{"compound": "ordered Hf0.5Ti0.5Te2", "space_group": "P-1, triclinic", "method": "r2SCAN", "remark": "doubtful: it includes the strain energy of another functional's geometry", "enthalpy of formation [eV/atom]": -0.90}
{"compound": "Mg2O8SrTa2", "space_group": "R3m, rhombohedral", "method": "r²SCAN-L", "enthalpy of formation [eV/atom]": -2.77}
{"compound": "AsGeTe2Zr2", "space_group": "P-4m2, tetragonal", "method": "r²SCAN+D3(BJ)", "enthalpy of formation [eV/atom]": -0.97}
{"compound": "La2RhAl4Ge2", "space_group": "I4/mmm", "method": "r2SCAN", "enthalpy of formation [eV/atom]": -0.83}
{"compound": "CoInNi2Sb", "space_group": "P3m1, trigonal", "method": "r2SCAN", "enthalpy of formation [eV/atom]": 0.05}
{"compound": "InAl3BAs5", "space_group": "R3m", "method": "r2SCAN", "enthalpy of formation [eV/atom]": -0.30}
{"compound": "NiSi2Ti", "space_group": "Pmn21, orthorhombic", "method": "SCAN", "remark": "doubtful: it includes the strain energy of another functional's geometry", "enthalpy of formation [eV/atom]": -0.55}
{"compound": "C2Nb2Ti", "space_group": "P4/mbm, tetragonal", "method": "PBEsol", "enthalpy of formation [eV/atom]": -0.45}
{"compound": "BiC2HgZr4", "space_group": "P-6m2, hexagonal", "method": "SOGGA", "remark": "doubtful: it includes the strain energy of another functional's geometry", "enthalpy of formation [eV/atom]": -0.72}
{"compound": "AuGeYZn2", "space_group": "I4mm, tetragonal", "method": "HSE06", "enthalpy of formation [eV/atom]": -0.60}
{"compound": "Ag2Ba2Pd2Sb3", "space_group": "I-4m2, tetragonal", "method": "PBEsol", "enthalpy of formation [eV/atom]": -0.62}
{"compound": "HLi2PPb", "space_group": "Cmcm, orthorhombic", "method": "LDA", "remark": "doubtful: it includes the strain energy of another functional's geometry", "enthalpy of formation [eV/atom]": -0.27}